Relaxed structures from a DFT study of these cases:
- a regular Si-Si bond with added 2 Cl near the interface of SiO2 on Si(001) (model 2)
- a regular Si-Si bond near the interface of SiO2 on Si(001) (model 2)

They can include metastable forms and reference structures, such as a clean host or a free molecule. Learned potentials proposed many of the starting structures, and made any amorphous part.

A periodic cell (Cl2H6O84Si167, charge -2), relaxed in HSE06:
259
Lattice="12.1738 0 0 0 12.1738 0 0.0833 -0.0539 29.9199" pbc="T T T"
H 12.101 8.159 0.06
Si 9.055 6.937 0.213
Si 7.034 10.743 0.55
Si 4.11 5.247 0.678
O 7.84 7.915 0.677
Si 0.935 0.403 0.842
O 8.61 5.557 0.927
H 3.532 1.227 1.149
Si 10.06 3.005 1.117
O 3.884 6.795 1.076
Si 11.149 7.744 1.103
Si 4.918 1.753 1.242
Si 0.019 4.094 1.245
O 2.047 11.423 1.164
Si 10.915 11.636 1.286
O 2.988 9.096 1.891
Si 7.317 8.837 1.95
Si 6.155 0.045 2.225
Si 8.739 4.592 2.247
Si 1.137 2.332 2.309
Si 4.745 3.757 2.378
Si 3.546 7.651 2.426
Si 9.926 1.144 2.5
Si 12.051 6.068 2.479
Si 10.996 9.644 2.478
Si 2.517 10.557 2.469
Si 6.743 4.273 3.543
Si 5.592 8.008 3.513
Si 7.933 0.658 3.647
Si 9.032 9.186 3.627
Si 4.357 11.491 3.622
Si 2.963 3.002 3.684
Si 1.798 6.676 3.71
Si 10.273 5.46 3.832
Si 0.639 10.215 3.838
Si 11.654 1.81 3.885
Si 6.136 6.131 4.895
Si 3.682 1.16 4.976
Si 7.309 2.476 4.994
Si 4.943 9.714 5.026
Si 8.495 10.99 5.024
Si 2.395 4.836 5.05
Si 9.641 7.352 5.051
Si 0.05 12.101 5.135
Si 10.978 3.654 5.159
Si 1.226 8.425 5.177
Si 4.297 5.486 6.298
Si 1.898 0.558 6.417
Si 5.487 1.829 6.351
Si 9.118 3.028 6.418
Si 7.861 6.702 6.404
Si 11.504 7.885 6.438
Si 3.107 9.09 6.409
Si 6.709 10.359 6.408
Si 10.336 11.536 6.408
Si 0.623 4.268 6.485
Si 6.096 0.01 7.738
Si 4.887 3.67 7.702
Si 3.685 7.268 7.747
Si 9.735 1.193 7.761
Si 1.253 2.393 7.766
Si 8.514 4.867 7.75
Si 12.151 6.086 7.816
Si 7.282 8.528 7.764
Si 10.94 9.727 7.783
Si 2.485 10.915 7.775
Si 7.915 0.585 9.111
Si 11.584 1.77 9.111
Si 3.073 3.055 9.094
Si 6.703 4.245 9.101
Si 10.327 5.453 9.145
Si 1.836 6.719 9.122
Si 5.473 7.912 9.127
Si 9.108 9.117 9.12
Si 0.622 10.333 9.114
Si 4.295 11.564 9.116
Si 3.677 1.223 10.447
Si 2.443 4.876 10.448
Si 6.122 6.083 10.445
Si 7.278 2.395 10.459
Si 10.955 3.593 10.454
Si 9.732 7.311 10.474
Si 1.231 8.54 10.505
Si 4.866 9.743 10.487
Si 8.528 10.944 10.483
Si 0.029 12.138 10.505
Si 1.887 0.601 11.824
Si 9.122 2.948 11.791
Si 0.597 4.267 11.79
Si 4.298 5.479 11.771
Si 7.922 6.716 11.83
Si 11.537 7.936 11.841
Si 6.699 10.357 11.832
Si 5.467 1.788 11.857
Si 3.043 9.188 11.87
Si 10.369 11.484 11.861
Si 1.255 2.453 13.119
Si 8.496 4.804 13.069
Si 12.073 6.072 13.135
Si 3.664 7.31 13.107
Si 9.717 1.123 13.187
Si 4.855 3.651 13.156
Si 7.351 8.575 13.197
Si 6.031 12.123 13.245
Si 10.97 9.703 13.323
Si 2.459 10.982 13.301
Si 1.776 6.738 14.332
Si 11.597 1.81 14.414
Si 3.032 3.098 14.534
Si 6.715 4.228 14.465
Si 10.242 5.387 14.481
Si 5.484 7.958 14.451
Si 7.884 0.485 14.568
Si 9.12 9.13 14.705
Si 0.632 10.408 14.662
Si 4.275 11.509 14.736
Si 2.117 8.755 15.403
Si 2.432 5.05 15.748
Si 6.223 6.149 15.718
Si 7.412 2.412 15.799
Si 11.03 3.588 15.795
Si 9.219 7.037 15.846
Si 12.164 0.142 15.938
Si 3.682 1.312 15.943
Si 4.904 9.577 16.076
Si 8.515 10.965 16.148
O 7.704 6.597 16.378
Si 4.195 6.036 16.997
Si 9.368 2.557 17.13
Si 0.564 4.553 17.127
Si 10.145 0.223 17.198
Si 5.588 2.054 17.183
Si 1.786 0.878 17.274
Si 3.363 8.267 17.332
Cl 12.024 8.557 17.337
Si 6.749 10.027 17.529
Si 10.731 6.985 17.622
O 11.593 5.639 17.671
O 5.466 3.467 17.973
H 2.138 11.901 18.146
O 6.019 0.954 18.296
Si 1.528 2.935 18.473
O 9.088 3.304 18.597
Si 4.258 4.384 18.616
O 3.099 3.245 18.802
O 3.084 8.641 18.917
Si 5.988 11.681 18.989
Cl 1.859 5.843 19.119
O 10.05 7.265 19.063
O 10.088 9.955 19.051
Si 10.537 11.492 19.316
O 6.216 7.124 19.553
Si 6.851 8.641 19.557
O 4.497 11.475 19.605
O 0.688 2.816 19.859
Si 9.833 8.619 19.916
O 12.076 11.626 19.854
O 4.812 4.901 20.057
Si 8.946 3.156 20.2
O 7.021 11.691 20.251
O 8.284 8.613 20.364
H 5.937 9.385 20.446
Si 2.943 8.341 20.503
O 8.005 1.902 20.554
Si 5.307 6.313 20.645
O 9.636 12.03 20.56
O 2.307 0.004 20.834
O 10.407 2.886 20.824
Si 8.165 0.362 20.994
O 8.27 4.427 20.964
O 4.032 7.244 21.046
O 1.414 8.115 21.004
Si 3.659 11.283 20.961
O 10.912 8.692 21.105
Si 11.965 2.72 21.172
O 3.332 9.739 21.234
Si 0.731 12.07 21.177
O 0.123 1.263 21.795
O 11.767 6.398 21.818
Si 12.188 7.954 21.769
O 6.265 5.896 21.91
O 4.547 11.768 22.225
O 0.121 3.833 22.286
Si 7.334 4.729 22.261
O 0.63 10.952 22.32
H 8.028 0.209 22.446
O 6.605 3.351 22.737
Si 12.019 5.274 22.925
O 0.094 8.618 23.264
O 8.231 5.184 23.549
Si 12.214 10.201 23.593
O 1.144 5.749 23.743
Si 4.593 0.01 23.766
O 4.956 1.575 23.809
O 10.707 10.753 23.828
O 10.801 5.286 23.98
Si 6.12 2.632 24.097
O 3.15 11.907 24.444
Si 9.413 4.786 24.583
O 5.708 11.388 24.613
O 9.546 3.177 24.75
O 8.202 10.638 24.808
O 7.329 1.855 24.863
O 0.958 10.509 24.902
O 3.225 5.19 25.045
O 5.575 6.372 24.959
O 6.318 8.88 24.972
O 5.508 3.764 25.063
Si 9.72 11.098 25.051
Si 1.641 5.383 25.209
O 9.656 0.538 25.256
Si 6.715 10.395 25.357
Si 8.834 1.919 25.46
Si 4.742 5.097 25.494
Si 2.383 10.981 25.507
O 0.966 3.966 25.652
Si 6.031 7.603 25.893
O 3.299 9.709 25.908
O 9.179 5.472 26.043
O 1.276 6.607 26.214
O 10.298 10.186 26.255
O 2.9 2.432 26.601
O 7.357 7.234 26.735
Si 1.371 2.9 26.805
O 0.444 1.549 26.855
O 4.846 7.91 26.947
O 2.151 11.759 26.903
O 8.784 2.226 27.044
O 6.644 10.547 26.987
O 4.746 5.148 27.111
H 3.619 2.66 27.194
Si 8.272 6.018 27.267
Si 3.721 8.997 27.304
O 12.015 8.497 27.508
Si 1.086 7.422 27.598
Si 11.128 9.87 27.59
Si 0.905 0.222 27.696
O 7.309 4.803 27.763
O 2.418 8.287 27.942
O 12.015 11.196 27.872
O 5.431 2.91 28.096
O 1.143 3.684 28.181
Si 5.775 4.5 28.154
O 5.484 0.287 28.293
O 4.412 10.044 28.341
Si 5.824 10.864 28.374
O 9.296 0.155 28.527
O 9.138 6.582 28.52
Si 8.878 1.717 28.556
O 0.911 6.273 28.743
O 10.011 9.787 28.783
Si 5.856 1.666 29.06
O 1.27 0.728 29.191
O 7.45 1.802 29.299
Si 1.303 4.788 29.326
O 9.862 2.65 29.428
O 5.482 5.12 29.606
Si 9.4 11.093 29.609
O 2.871 4.736 29.778
